Simulation summary

transition-state theory on r2SCAN+rVV10 (no better than guessing on published processes) gives the initial uptake of bis(1-dimethylamino-2-propoxo)nickel with no inhibitor on clean Ru(0001) surface versus an a-SiO2 surface with 4.1 OH groups per nm² (precursor gas at 10 Pa) (remark: this method missed its lab check on sticking probabilities; first steps on ideal surfaces, not a film's selectivity; one patch of a glass that a learned potential made; the slab has a lower form; this approach missed its lab check on selectivity; uptake on Ru(0001) may be too high) a log10 of the uptake rate ratio of Ru(0001) to SiO2 at 150 °C of 0.0, a log10 of the uptake rate ratio of Ru(0001) to SiO2 at 250 °C of 0.0 and a log10 of the uptake rate ratio of Ru(0001) to SiO2 at 350 °C of 0.0.